Simulation summary

According to N12, monoclinic AuBO₂ (space group C2/c) has a m_h* (harmonic average over directions) of 1.971 m0.

At the LDA level, CsICl6 (space group R-3m) shows a m_h* (harmonic average over directions) of 1.602 m0, a Hill-averaged shear modulus G_H of 8.10 GPa, a Young's modulus (Voigt–Reuss–Hill average) of 21.40 GPa, an elastic stiffness c11 of 31.93 GPa and an elastic stiffness c12 of 13.89 GPa.

According to LDA, a nanosheet of 3R-Lu₂CCl₂ (2-layer-thick film) has a m_h* (harmonic average over directions) of 0.707 m0.

According to PBEsol, CsBiSTe (space group R3m) (remark: doubtful) has a m_h* (harmonic average over directions) of 0.616 m0.

At the PBEsol level, monoclinic ordered BaGe₃Te₃.₅Se₀.₅ (space group Cm) shows a m_h* (harmonic average over directions) of 0.195 m0.

According to GAM, orthorhombic Sr₄O₂TeSe (space group Amm2) has a m_h* (harmonic average over directions) of 0.481 m0.

According to r²SCAN, triclinic ordered Hg₀.₂Zn₀.₅Cd₀.₃S₀.₂Te₀.₈ (space group P1) has a m_h* (harmonic average over directions) of 0.211 m0 and a mixing enthalpy with respect to I-4 HgZn₄STe₄ and I-4 HgCd₄STe₄ of 3.305 meV/atom.

According to PBEsol, monoclinic barium orthothiosilicate (space group P2₁/m) (remark: doubtful) has a m_h* (harmonic average over directions) of 0.657 m0.